{"formula": "D024 TiPd3", "sg": "P6_3/mmc", "case": "As_Pd (site 2 of 2), 1 in 36", "xc": "hybrid DFT (HSE06)", "near-Fermi-level density of states (DOS, window half-width ≈ 0.4 eV) [states/eV per atom]": 0.444}
{"formula": "orthorhombic NbPt2", "sg": "Immm", "case": "Ag_Nb, 1 in 9", "xc": "DFT (r2SCAN)", "near-Fermi-level density of states (DOS, window half-width ≈ 0.4 eV) [states/eV per atom]": 0.579}
{"formula": "triclinic La2Y3ScTe6", "sg": "P-1", "xc": "DFT-PBEsol", "near-Fermi-level density of states (DOS, window half-width ≈ 0.4 eV) [states/eV per atom]": 0.677}
{"formula": "tetragonal NiSn2", "sg": "I4/mcm", "xc": "DFT (r2SCAN)", "near-Fermi-level density of states (DOS, window half-width ≈ 0.4 eV) [states/eV per atom]": 0.427}
{"formula": "tetragonal SrPd2GaSi", "sg": "P4/nmm", "case": "Sb_Si, 1 in 8", "xc": "DFT-PBEsol", "near-Fermi-level density of states (DOS, window half-width ≈ 0.4 eV) [states/eV per atom]": 0.541}
{"formula": "tetragonal LaFeSn3", "sg": "I4mm", "case": "Ni_Fe, 1 in 5", "xc": "DFT-PBEsol", "near-Fermi-level density of states (DOS, window half-width ≈ 0.4 eV) [states/eV per atom]": 0.547}
{"formula": "tetragonal ordered Ta0.5Nb0.5Ru3", "sg": "I4/mmm", "case": "Hf_Ta, 1 in 4", "xc": "hybrid DFT (HSE06)", "near-Fermi-level density of states (DOS, window half-width ≈ 0.4 eV) [states/eV per atom]": 0.876}
{"formula": "hexagonal TaNbInC", "sg": "P-6m2", "xc": "DFT-PBEsol", "near-Fermi-level density of states (DOS, window half-width ≈ 0.4 eV) [states/eV per atom]": 0.416}
{"formula": "orthorhombic MgInVO4", "sg": "Imma", "xc": "OFR2", "near-Fermi-level density of states (DOS, window half-width ≈ 0.4 eV) [states/eV per atom]": 0.338, "spin polarization P close to the Fermi level [%]": 99.98, "largest local spin magnetic moment μ_spin [Bohr magnetons]": 1.829}
{"formula": "orthorhombic WP2", "sg": "Cmc2_1", "case": "Ag_W, 12.5% Ag", "xc": "hybrid DFT (HSE06)", "near-Fermi-level density of states (DOS, window half-width ≈ 0.4 eV) [states/eV per atom]": 0.167}
{"formula": "tetragonal Ba4ZnAl", "sg": "P4/mmm", "xc": "DFT-PBEsol", "near-Fermi-level density of states (DOS, window half-width ≈ 0.4 eV) [states/eV per atom]": 0.946}
{"formula": "Ti5Al2C3", "sg": "R-3m", "xc": "SCAN", "near-Fermi-level density of states (DOS, window half-width ≈ 0.4 eV) [states/eV per atom]": 0.327}